Computed values

Calculations on As incorporated on the Si sublattice (As_{Si}) in LaCu2Si2 in I4/mmm (substitution level 1/10) with PBEsol yield a D(E) averaged from about 0.4 eV below to about 0.4 eV above EF of 0.242 states/eV per atom.
With PBEsol, we obtain for Ti incorporated on the Ta sublattice (Ti_{Ta}) in D022 TaAl3 in I4/mmm (substitution level 1/9) a D(E) averaged from about 0.4 eV below to about 0.4 eV above EF of 0.212 states/eV per atom.
With PBEsol, we obtain for the neutral Hf vacancy (V_{Hf}) (site 1 of 2) in Hf2ZrTiN4 in R3m (32-atom simulation cell) a D(E) averaged from about 0.4 eV below to about 0.4 eV above EF of 0.297 states/eV per atom.
Calculations on GeSi2C2Sn in P3m1 with r2SCAN yield a D(E) averaged from about 0.4 eV below to about 0.4 eV above EF of 0.096 states/eV per atom.
With PBEsol, we obtain for the neutral In vacancy (V_{In}) in Ba4Mg2In2Si3Ge in Fmm2 (24-atom simulation cell) a D(E) averaged from about 0.4 eV below to about 0.4 eV above EF of 0.509 states/eV per atom.
With optB86b-vdW, we obtain for Pb incorporated on the Nb sublattice (Pb_{Nb}) (site 1 of 2) in Ta2Nb4CN2 in C2 (8.33% Pb doping) a D(E) averaged from about 0.4 eV below to about 0.4 eV above EF of 0.430 states/eV per atom.
Calculations on Ag2BiNbO6 in R3 with r2SCAN yield a D(E) averaged from about 0.4 eV below to about 0.4 eV above EF of 0.459 states/eV per atom.
With PBEsol, we obtain for VTiCN in R3m a D(E) averaged from about 0.4 eV below to about 0.4 eV above EF of 0.425 states/eV per atom.
Calculations on Sb incorporated on the Si sublattice (Sb_{Si}) (10-fold site) in CoNiSi4 in Pmmn (substitution level 1/16) with PBEsol yield a D(E) averaged from about 0.4 eV below to about 0.4 eV above EF of 0.185 states/eV per atom.
Calculations on bcc Ta with PBEsol yield a D(E) averaged from about 0.4 eV below to about 0.4 eV above EF of 1.271 states/eV per atom.
Calculations on Al with r2SCAN+SOC yield a D(E) averaged from about 0.4 eV below to about 0.4 eV above EF of 0.380 states/eV per atom.
With LAK, we obtain for a neutral C interstitial in TaW3Si8 in P4/mmm (24-atom cell) a D(E) averaged from about 0.4 eV below to about 0.4 eV above EF of 0.230 states/eV per atom.